{"compound": "Ir2 Si1", "space_group": "No. 62", "method": "TM", "remark": "doubtful: it includes the strain energy of another functional's geometry", "formation energy from the elements [eV per atom]": -0.55}
{"compound": "Ti3Pd7", "space_group": "C2/m", "system": "(100) surface, 20.6 Å film", "method": "HSE06", "computed bandgap energy [eV]": 0.00}
{"compound": "Mg2 N3 Nb1", "space_group": "No. 15", "method": "MS1", "formation energy from the elements [eV per atom]": -1.10}
{"compound": "O8 Ti3 V1(010)", "space_group": "No. 71", "system": "9.7 Å thick layer", "method": "HSE06", "computed bandgap energy [eV]": 2.14}
{"compound": "Cu2 Si4 Ti1 Zr1", "space_group": "No. 99", "method": "LDA", "DOS near EF (about ±0.4 eV) [states/eV per atom]": 0.414}
{"compound": "Au6 Cr1 Pd5(001)", "space_group": "No. 71", "system": "11.9 Å thick layer", "method": "r2SCAN", "remark": "not the ground state", "work function φ [eV]": 5.19}
{"compound": "ordered HfS₀.₈Se₁.₂", "space_group": "No. 2", "system": "arsenic on the sulfur site (As_S) (site 2 of 2), site fraction 1/8", "method": "r2SCAN", "remark": "doubtful: it includes the strain energy of another functional's geometry", "substitution energy E_sub [eV]": 2.86}
{"compound": "Rb4CuSi2O7", "space_group": "P-1", "system": "S substituting for O (site 3 of 4), 1 in 14", "method": "LDA", "total spin magnetic moment of the cell [μB]": 0.000, "highest spin moment of any atom [μB]": 0.000}
{"compound": "As3 Ga2 In3 P2(010)", "space_group": "No. 8", "system": "6.2 Å thick layer", "method": "PBEsol", "surface energy per unit area [J/m2]": 0.67}
{"compound": "F1 H1 Sr1(100)", "space_group": "No. 129", "system": "14.3 Å thick layer", "method": "PBEsol", "electron affinity (EA) [eV]": 0.96}
{"compound": "ordered Hf₀.₅Zr₀.₃₇₅Ti₀.₁₂₅", "space_group": "No. 31", "system": "niobium on the zirconium site (Nb_Zr) (site 1 of 2), site fraction 1/12", "method": "PET-MAD-S 1.6 (machine-learned potential)", "substitution energy E_sub [eV]": 0.44}
{"compound": "Ba1 S4 Ti1(001)", "space_group": "No. 15", "system": "8.3 Å thick layer", "method": "PBEsol", "IP [eV]": 5.13}
{"compound": "Fe4 S4 Se3 Te1", "space_group": "No. 8", "method": "r2SCAN", "formation energy from the elements [eV per atom]": -0.29}
{"compound": "SrAu2SnSe4", "space_group": "I222", "system": "(010) surface, 11.8 Å film", "method": "HSE12s", "electron affinity (EA) [eV]": 4.03}
{"compound": "Ba1 Ge1 Ir1 Sn1(100)", "space_group": "No. 129", "system": "10.5 Å thick layer", "method": "LDA", "DOS near EF (about ±0.2 eV) [states/eV per atom]": 0.477}
{"compound": "Au1 Cl3 Fr4", "space_group": "No. 65", "system": "neutral chlorine on the gold site (Cl_Au), 32-atom cell, chemical potentials of the pure elements", "method": "PET-MAD-S 1.6 (machine-learned potential)", "defect formation energy [eV]": -3.71}
{"compound": "FePd5Au2", "space_group": "I4/mmm", "system": "Os substituting for Fe, 1 in 4", "method": "r2SCAN", "unit-cell parameter a [Å]": 5.640, "c-axis lattice parameter [Å]": 7.718, "mean dopant-site bond length (CN = 12) [Å]": 2.799, "volume change per atom [%]": 0.196}
{"compound": "Ba1 Ni1 O8 Se2", "space_group": "No. 148", "system": "neutral oxygen-site vacancy (V_O) (3-fold site), supercell size: 36 atoms", "method": "HISS", "computed maximum gap around the Fermi energy [eV]": 5.451, "computed energy separation between the highest filled and lowest empty states [eV]": 5.451, "total spin magnetic moment of the cell [μB]": 6, "highest spin moment of any atom [μB]": 1.795}
{"compound": "S4 Se2 Ta1 W2", "space_group": "No. 8", "method": "rev-vdW-DF2", "computed bandgap energy [eV]": 0.00}
{"compound": "Al2 C4 Ta5 Ti1", "space_group": "No. 164", "system": "scandium on the tantalum site (Sc_Ta) (site 2 of 3), site fraction 1/20", "method": "HSE06", "substitution energy E_sub [eV]": 0.04}
{"compound": "Pb1 Se1 Sn1 Te1", "space_group": "No. 10", "method": "SCAN", "computed energy separation between the highest filled and lowest empty states [eV]": 0.026}
{"compound": "Mn1 Ti1 V2", "space_group": "No. 71", "method": "BEEF-vdW", "DOS near EF (about ±0.2 eV) [states/eV per atom]": 1.032, "average band velocity magnitude at EF [10⁵ m/s]": 3.026}
{"compound": "Ag1 As1 Mn2 Te4", "space_group": "No. 121", "method": "PBEsol", "remark": "not the ground state", "V/N [Å³/atom]": 30.6}
{"compound": "ordered Ba₀.₂₅Sr₀.₇₅Si₂", "space_group": "No. 164", "method": "r2SCAN", "θD from elastic constants [K]": 392.3}